Simulation summary

[r²SCAN+rVV10] β-Si3N4(0001) with 6.0 NH2 and 6.0 NH per nm², etch step (*N)2(*NH)SiF + HF(g) + HF(g) → (*N)(*NH)SiF2 + *NH + HF(g) (HF breaking the Si-N back bond (to *N), with a second HF as the proton's relay), 1.50 nm² cell: zero-point vibrational energy correction to the overall reaction energy, separated reactants to separated products = 0.12 eV
[r²SCAN+rVV10] a-SiO2 with 4.1 F atoms/nm², etch step (*O)SiF3 + HF(g) + NH3(g) → *OH + NH3(g) + SiF4(g) (HF breaking the last Si-O back bond, with NH3 as the proton's relay; once the site has reacted with 2 HF), at the Si that starts bonded to F at 1.56, F at 1.57, F at 1.57 and O at 1.60 Å, whose 1.60 Å bond breaks, 1.45 nm² cell (remark: one patch of a glass that a learned potential made; one site of one small amorphous model; the surface is metastable, as it has a lower form): zero-point contribution to ΔE_rxn from separated reactants to separated products = 0.06 eV
[r²SCAN+rVV10] bare Ge(100), with buckled dimers (p(2×2)), reaction MoO2Cl2 → MoO2Cl* + Cl* (dissociative adsorption), 1.28 nm² cell (remark: its electronic state is in doubt): change in zero-point energy from the separated reactants to the product = 0.01 eV